We ran DFT (r2SCAN) on an N dangling bond (backed by two Si) near the interface of Si3N4 on the polar faces of GaN (2.4 Å into the amorphous Si3N4 from interface 2, the N face, (000-1), of GaN against Si3N4, total charge +1, reaction: N-H + H on an anion → bare N + H2) (remark: one path at one site in one model; not checked against measurements) and found that its initial-state energy relative to an isolated neutral dangling bond, gas-phase H2 and a hole at the valence-band maximum of GaN is -2.80 eV and its relative energy of the final state (zero = isolated neutral dangling bond + H2 gas + hole at EV of GaN) is -0.73 eV.

We ran hybrid DFT (HSE06) on an N dangling bond (backed by three Ga) near the interface of Al2O3 on GaN(0001) (1.1 Å into the GaN from interface 2, the N face, (000-1), of GaN against Al2O3, total charge +1, reaction: among the atoms of N-H + H on an anion, a step that breaks N-H and O-H and forms N-H, Al-O and O-H) (remark: one path at one site in one model; the reactants have a lower arrangement; not checked against measurements) and found that its initial-state energy relative to an isolated neutral dangling bond, gas-phase H2 and a hole at the valence-band maximum of GaN is -3.95 eV.

When a near-interface N-Ga3 dangling bond for HfO2 on GaN(0001) (1.1 Å into the GaN from interface 2, the N face, (000-1), of GaN against HfO2, total charge +1, reaction: among the atoms of N-H + H on an anion, a step that breaks N-H, Hf-O, O-H and Hf-H and forms N-Hf, N-H, O-Hf, O-H and Hf-O) is calculated with hybrid DFT (HSE06) (remark: one path at one site in one model; may include a change elsewhere in the stack; not checked against measurements), the initial-state energy relative to an isolated neutral dangling bond, gas-phase H2 and a hole at the valence-band maximum of GaN is -3.91 eV.

When a dangling bond on an N atom bonded to three Ga, near SiO2/polar-GaN interfaces (0.8 Å into the GaN from interface 2, the N face, (000-1), of GaN against SiO2, total charge +1, reaction: N-H + H on an anion → bare N + H2) is calculated with DFT (r2SCAN) (remark: one path at one site in one model; not checked against measurements), the initial-state energy relative to an isolated neutral dangling bond, gas-phase H2 and a hole at the valence-band maximum of GaN is -4.42 eV.